Experimentally, In2S3 (β, I41/amd) has a band gap of 2.0 eV. We ran r2SCAN+D4 on In2S3 (Fddd) and found that its theoretical max. energy gap near E_F is 1.355 eV and its theoretical energy separation between the highest filled and lowest empty states is 1.355 eV.
When At2Br (C2) is calculated with HSE06+D3(BJ), the theoretical band-gap energy is 1.58 eV.
We ran r2SCAN on the (101) surface of Ag9Cu (P4/mmm) (t_film = 8.5 Å) and found that its surface energy per unit area is 1.13 J m-2.
When the (100) surface of LaPt2Zn2 (I4/mmm) (4.0 Å film) is calculated with r2SCAN, the mean nearest-neighbour (NN) spacing is 2.609 Å, the geometric slab thickness excluding atomic radii is 1.901 Å and the minimum distance between any two atoms is 2.537 Å.
We ran rVV10 on ScInSnF6 (P3) and found that its direction-averaged hole mass m_h (harmonic mean) is 3.716 mₑ, its G_H is 10.67 GPa, its E_VRH is 27.25 GPa, its elastic modulus C11 is 53.14 GPa and its elastic modulus C12 is 33.40 GPa.
We ran HISS on Sr2Sn2Bi (Cmmm) and found that its theoretical band-gap energy is 0.00 eV.
When ordered Zr0.625Ti0.375N (P4/mmm) is calculated with BEEF-vdW, the mean density of states in a window of roughly ±0.4 eV centred on E_F is 0.396 states/eV per atom.
When the (100) surface of IrRh3 (I4/mmm) (t_film = 5.7 Å) is calculated with r2SCAN+SOC, the mean density of states in a window of roughly ±0.2 eV centred on E_F is 1.387 states/eV per atom.
We ran r2SCAN on K at the Ra position in Ra2YOsO6 (Fm-3m) (sublattice concentration 1/8) (remark: not the ground state) and found that its total spin moment m_s of the cell is 11 μ_B and its largest local magnetic moment (spin contribution) is 1.458 μ_B.
When the (100) surface of BeAg2SnS4 (I-4) (t_film = 5.6 Å) is calculated with HISS (remark: doubtful: it includes the strain energy of another functional's geometry), the surface energy per unit area is 0.64 J m-2.
When the (110) surface of MgZrPdCu (F-43m) (t_film = 6.8 Å) is calculated with r2SCAN (remark: doubtful), the mean density of states in a window of roughly ±0.2 eV centred on E_F is 0.573 states/eV per atom.
We ran PBEsol on a neutral O interstitial in W2Pt3Pd (Pmm2) (36-atom cell) and found that its mean density of states in a window of roughly ±0.4 eV centred on E_F is 0.515 states/eV per atom.
When the (100) surface of SrAl2Te4 (P4/nbm) (t_film = 12.3 Å) is calculated with HSE06, the electron affinity (EA) is 3.51 eV.
When a neutral vacant Hf site in CsRbAg2HfSe4 (P2) (36-atom supercell, referenced to the pure elements) is calculated with SevenNet-l3i5+D3(BJ) (machine-learned potential), the formation enthalpy is 5.76 eV.
When Ba4Zn3AgPb4 (Imm2) is calculated with r2SCAN (remark: doubtful: it includes the strain energy of another functional's geometry), the formation energy is -0.54 eV/atom.
We ran sX-LDA on the (010) surface of Sr3As2 (Immm) (t_film = 11.9 Å) and found that its theoretical band-gap energy is 0.48 eV.